First-principles data

Compound & System & Functional & Remark & Result \\
\hline
clean W(110) & reaction HfCp(NMe2)3 → C11H22HfN3* + H* (by C-H scission; HfCp(NMe2)3 = (cyclopentadienyl)tris(dimethylamido)hafnium) at a full inhibitor layer of 1,2,4-triazole (bound by triazole → C2H3N3*; 2.7 per nm²), 1.48 nm² surface unit cell & r2SCAN+rVV10 & - & reacting C-H distance at the transition state 1.82 Å; reacting H-W distance at the transition state 1.98 Å; reacting C-W distance at the transition state 3.31 Å \\
clean Ru(0001) & reaction Ru(EtCp)(dmpd) → C14H19Ru* + H* (by C-H scission; Ru(EtCp)(dmpd) = (2,4-dimethylpentadienyl)(ethylcyclopentadienyl)ruthenium) at a full inhibitor layer of trimethoxy(propyl)silane (bound by Si(nPr)(OMe)3 → SiC6H15O3* + ½ H2; 1.9 per nm²), 1.57 nm² surface unit cell & r2SCAN+rVV10 & an unconfirmed saddle & reacting C-H distance at the transition state 1.84 Å; reacting H-Ru distance at the transition state 1.82 Å; reacting C-Ru distance at the transition state 2.82 Å \\
bare Cu(111) & reaction Hf(OiPr)4 → C12H27HfO4* + H* (by C-H scission; Hf(OiPr)4 = tetraisopropoxohafnium) at a full inhibitor layer of butanethiol (bound by BuSH → C4H9S* + ½ H2; 6.1 per nm²), less one molecule per cell,, 1.48 nm² cell & r2SCAN+rVV10 & an unconfirmed saddle & reacting C-H distance at the transition state 1.75 Å; reacting H-Cu distance at the transition state 1.81 Å; reacting C-Cu distance at the transition state 2.08 Å \\